First-principles data

With r²SCAN+SOC, we obtain for Ba3Ge2Sr (space group Ibam, #72) (remark: The undoped crystal's own electrons and holes change the coefficient by 10 μV/K or more up to 10¹⁹ per cm³ at 300 K, up to 10¹⁹ at 600 K and up to 10²⁰ at 900 K, and the second set's often at heavier doping and lower temperature too. Those values, of which some even have their sign reversed, hang on the gap, and on giving electrons and holes the same relaxation time. r2SCAN usually makes a gap too narrow. HSE06 gives these bands a gap of 0.24 eV) a undoped Seebeck coefficient (a, 900 K) of -16 μV/K.
Calculations on Bi2N2Se3 (space group P-1, #2) with r²SCAN+rVV10 shifted to the HSE06 gap yield a direct absorption at 589 nm of 12 per μm.
With GW (G0W0@r²SCAN), we obtain for AlCuSeTe (space group Cc, #9) a calculated band gap of 2.33 eV.
With r²SCAN+rVV10 shifted to the HSE06 gap, we obtain for C12H4Br4O2 (space group P21/c, #14) a direct absorption at 589 nm of 34 per μm.
With r2SCAN, we obtain for the 193Ir Mössbauer resonance in Ge2IrPdSr (space group P4/nmm, #129) a quadrupole splitting (Ir) of -0.53 mm/s, a field gradient Vzz (Ir) of -3.47 ×10²¹ V/m² and a field gradient's asymmetry (Ir) of 0.00.
Calculations on H2MnS2 (space group C2/m, #12) with r²SCAN+rVV10 shifted to the HSE06 gap yield a direct absorption at 589 nm of 24 per μm.
Calculations on Laves phase CsBi2 (space group Fd-3m) with r²SCAN+rVV10, corrected for spin-orbit coupling yield an energy of formation of -0.45 eV per atom.
With HSE06+SOC, we obtain for holes in Ge4SSe3 (space group Pmn21, #31) a highest power factor over relaxation time (with a coefficient of at least 100 microvolt per K, 300 K) of 18 ×10¹⁰ W/(m K² s).
With r2SCAN, we obtain for ErPaMoO6 (space group P42nm) (remark: 4f levels left out) a formation energy with spin-orbit coupling of -3.229 eV/atom.
With r²SCAN+SOC, we obtain for NbCo3 (space group P63/mmc) an orbital moments (spins along b, Nb) of 0.003 μB.
Calculations on electrons as charge carriers in GeTe6Ti (space group C2/m, #12) with r²SCAN+SOC (remark: The undoped crystal's own electrons and holes change the coefficient by 10 μV/K or more up to 10¹⁹ per cm³ at 600 K and up to 10²⁰ at 900 K, and the second set's often at heavier doping and lower temperature too. Those values hang on the gap, and on giving electrons and holes the same relaxation time. r2SCAN usually makes a gap too narrow. HSE06 gives these bands a gap of 0.48 eV) yield a Seebeck coefficient at 900 K (doping 1e+18 per cm³) of -19 μV/K.
With r²SCAN+SOC, we obtain for electrons in Sc2GeO5 (space group C2/c) a Seebeck coefficient at 600 K (doping 1e+21 per cm³) of -95 μV/K.
Calculations on AlCr4V5 (space group P4/mmm, #123) with r²SCAN+SOC yield a magnetic anisotropy constant of -0.24 MJ/m³ and a magnetic anisotropy energy of -0.022 meV per magnetic atom.
With r²SCAN+SOC, we obtain for O8Si2Sr3V (space group P-3m1, #164) a magnetic anisotropy constant of 0.014 MJ/m³ and a magnetic anisotropy energy of 0.016 meV per magnetic atom.
Calculations on Fm-3m Pt(100) on I23 Bi12SiO20(110) with r²SCAN+rVV10 with HSE06 band edges (remark: this method failed a lab check: a barrier's change between two metals on one substrate) yield an electron barrier of 1.42 eV.
With r2SCAN, we obtain for SrMgAu (space group Pnma) a field gradient Vzz (Au) of 17.6 ×10²¹ V/m², a field gradient's asymmetry (Au) of 0.89, a quadrupole coupling size (Au) of 233 MHz and a highest NQR line (Au) of 131 MHz.